Calculated properties

At the LDA level, YScPt2Sb2 (P-4m2) shows a mixing energy relative to YPtSb and ScPtSb in the F-43m structure of 10.99 meV per atom.